Simulation summary

We ran r2SCAN on Ir7PtN16 [P1] and found that its shear modulus G is 212 GPa and its elastic modulus (E) is 531 GPa.
When Al2CoHf [Cmcm] is calculated with r2SCAN, the shear modulus G is 83 GPa and the elastic modulus (E) is 210 GPa.
When Sn2Ni3Sb [Cmcm] is calculated with r2SCAN, the shear modulus G is 59 GPa and the elastic modulus (E) is 153 GPa.
When Sr13Ir2 [P-1] is calculated with r2SCAN, the shear modulus G is 9 GPa and the elastic modulus (E) is 21 GPa.
We ran r2SCAN+rVV10 on Ba5Al2Sb6 [Pbam] and found that its shear modulus G is 22 GPa and its elastic modulus (E) is 55 GPa.
We ran r2SCAN+rVV10 on TaCuF6 [R-3] and found that its shear modulus G is 12 GPa and its elastic modulus (E) is 30 GPa.
When Cu2C3S3 [P-1] is calculated with r2SCAN+rVV10, the shear modulus G is 25 GPa and the elastic modulus (E) is 66 GPa.
We ran r2SCAN on Cr3Mo4 [I4/mmm] and found that its shear modulus G is 114 GPa and its elastic modulus (E) is 283 GPa.